* OH on clean GaSb(110), molecular adsorbate, areal density 0.63 nm⁻²: r2SCAN+rVV10 shortest O-Ga bond length between adsorbate and surface 1.81 Å, maximum change in O–H bond length upon adsorption -0.009 Å
* corundum (alumina), Bi dopant on an Al site, defect charge +2, conc. 1E20 cm-3, w/o free-carrier scattering, directional avg.: r2SCAN + T-matrix and Boltzmann transport (remark: this method missed its lab check on dopants that give free carriers; the defect's scattering is probably a little low; may not be converged in the phonon mesh) reduction in lattice thermal conductivity at room temperature 37 %, 300 K thermal resistivity rise due to defects 15 m K/kW
* GaAlAs2 (P-4m2) with a substitutional Zn concentration of 6.8×10²⁰/cm³ (6.25% of Al lattice sites), ordered alloy, periodic dopants in charge state q = 0, undoped lattice parameters from r2SCAN, w/o SOC: TASK on r2SCAN geometries (remark: not checked against measurements) v_doped/v_undoped (band velocity at the Fermi surface, supercell folding corrected) 0.99, spectral weight of the unfolded band at the Fermi surface 91 %, projection of the band onto Zn atoms at the Fermi surface 3.0 %, fraction of the band on the replaced host atom prior to doping, at the Fermi surface 0.5 %
* the reaction Si3H8* → SiH3SiH2* + SiH3* on Si-terminated tetragonal MoSi2(112) precovered with 8.1 Cl per nm², 1.24 nm² cell: RPBE//rev-vdW-DF2 (remark: the layer has a lower arrangement that the search missed; the surface itself rearranges; the layer rearranges into a higher form than its reference, and a lower one may exist; may include a further rebuilding of the surface; DFT didn't follow the whole path) Ea,app (from the gas-phase reactant) 4.26 eV, difference in gas-referenced transition-state energy between the covered and clean surfaces (covered − clean) 3.23 eV